{"formula": "bare monoclinic HfO2(001)", "case": "surface O atom (bonded to 4 Hf; 2.9 Å below the adsorbate-free surface's top heavy atom) beside reacted B2H6 (split into BH2 (on Hf and O) and BH4 (on Hf)), coverage 0.95 per nm²", "xc": "r²SCAN ΔSCF on r²SCAN+rVV10 geometries", "remark": "its lab check passed, but had no case like this; the surface is metastable, as it has a lower form; other products may be lower", "O 1s binding energy (referenced to the vacuum level of the adsorbate-free surface, calibrated to one measured line) [eV]": 535.90, "XPS chemical shift of O 1s from the substrate component [eV]": -0.14, "O 1s XPS shift due to initial-state effects, measured from the substrate's own peak [eV]": -0.15, "final-state term of ΔE_B(O 1s) relative to the substrate peak [eV]": 0.01}
{"formula": "hydroxylated wurtzite ZnO(0001) (5.6 bridging OH/nm²)", "case": "surface O atom (bonded to Zn, and to Si of the adsorbate; 0.1 Å above the adsorbate-free surface's top heavy atom) beside the adsorbed product of the step O-H* + SiH3(NiPr2) → O-SiH3* + HNiPr2, adsorption density 0.92 nm⁻²", "xc": "PBEsol ΔSCF on r²SCAN+rVV10 geometries", "remark": "its lab check passed, but had no case like this; the slab has an unscreened polarization field; the slab's own field lowers the top's lines by roughly 0.2 eV against the substrate's; the product may have lower forms", "O 1s binding energy (referenced to the vacuum level of the adsorbate-free surface, calibrated to one measured line) [eV]": 534.07, "XPS chemical shift of O 1s from the substrate component [eV]": 0.55}
{"formula": "hydroxylated α-Al2O3(0001) termination with 15.3 μ-OH/nm²", "case": "surface O atom (bonded to H and 2 Al, and to Zr of the adsorbate; donating an H bond to O; 0.1 Å above the adsorbate-free surface's top heavy atom) beside the adsorbed product of the step O-H* + Zr(NEtMe)4 → O-Zr(NEtMe)3* + HNEtMe, adsorption density 0.73 nm⁻²", "xc": "r²SCAN ΔSCF on r²SCAN+rVV10 geometries", "remark": "its lab check passed, but had no case like this; the product may have lower forms", "O 1s binding energy (referenced to the vacuum level of the adsorbate-free surface, calibrated to one measured line) [eV]": 535.90, "XPS chemical shift of O 1s from the substrate component [eV]": 1.66, "O 1s XPS shift due to initial-state effects, measured from the substrate's own peak [eV]": 1.31, "final-state term of ΔE_B(O 1s) relative to the substrate peak [eV]": 0.35}
{"formula": "hydroxylated (-111) surface of monoclinic ZrO2 with 4.5 bridging OH groups per nm²", "case": "O atom (bonded to C; accepting an H bond from O; one of 5 alike) of intact adsorbed dicobalt hexacarbonyl tert-butylacetylene, adsorption density 0.75 nm⁻²", "xc": "HSE06 ΔSCF on r²SCAN+rVV10 geometries", "remark": "its lab check passed, but had no case like this; at best metastable, as a reacted form is lower; less sure, as electrons probably drifted into a level that the hole pulls down", "O 1s binding energy (referenced to the vacuum level of the adsorbate-free surface, calibrated to one measured line) [eV]": 538.88, "XPS chemical shift of O 1s from the substrate component [eV]": 4.25}
{"formula": "amorphous SiO2 surface at a coverage of 4.1 OH per nm²", "case": "surface O atom (bonded to Si, and to Si of the adsorbate; 0.3 Å below the adsorbate-free surface's top heavy atom; one of 2 alike) beside the adsorbed product of the step O-H* + O-SiF3* → (O)2SiF2* + HF (earlier: SiF4 binds at O-H and loses F as HF), adsorption density 0.69 nm⁻²", "xc": "r²SCAN ΔSCF on r²SCAN+rVV10 geometries", "remark": "its lab check passed, but had no case like this; one small patch, and a learned potential made the glass; the surface is metastable, as it has a lower form; the product may have lower forms", "O 1s binding energy (referenced to the vacuum level of the adsorbate-free surface, calibrated to one measured line) [eV]": 538.89, "XPS chemical shift of O 1s from the substrate component [eV]": 0.68, "O 1s XPS shift due to initial-state effects, measured from the substrate's own peak [eV]": 0.31, "final-state term of ΔE_B(O 1s) relative to the substrate peak [eV]": 0.37}